DFT results

[r2SCAN] Al3YN4 (Cm), substitutional nickel impurity at the aluminum site (Ni_Al), atomically ordered alloy, substitution at the 2a Wyckoff site, 4 neighbouring N atoms, average site–N distance 1.96 Å: distance from the Ni atom to its nearest neighbour, N (charge +3) = 1.69 Å, displacement of the Ni atom from the lattice site (charge +3) = 0.50 Å, distance from the Ni atom to its nearest neighbour, N (charge 0) = 1.93 Å, displacement of the Ni atom from the lattice site (charge 0) = 0.02 Å, distance from the Ni atom to its nearest neighbour, N (charge -1) = 2.02 Å, displacement of the Ni atom from the lattice site (charge -1) = 0.30 Å
[DD-RSH-CAM] wurtzite InN, nickel interstitial (Ni_i) (remark: this charge state isn't settled): distance from the Ni atom to its nearest neighbour, N (charge +2) = 2.05 Å
[r2SCAN] BN (F-43m), Ni on B's site: distance from the Ni atom to its nearest neighbour, N (charge 0) = 1.78 Å, displacement of the Ni atom from the lattice site (charge 0) = 0.01 Å, distance from the Ni atom to its nearest neighbour, N (charge -1) = 1.79 Å, displacement of the Ni atom from the lattice site (charge -1) = 0.09 Å, distance from the Ni atom to its nearest neighbour, N (charge -2) = 1.81 Å, displacement of the Ni atom from the lattice site (charge -2) = 0.01 Å
[DD-RSH-CAM] ordered Sc0.125Al0.875N (Cm), substitutional nickel impurity at the aluminum site (Ni_Al), atomically ordered alloy, substitution at the 2a Wyckoff site, 4 neighbouring N atoms, average site–N distance 1.91 Å: distance from the Ni atom to its nearest neighbour, N (charge -1) = 2.02 Å, displacement of the Ni atom from the lattice site (charge -1) = 0.04 Å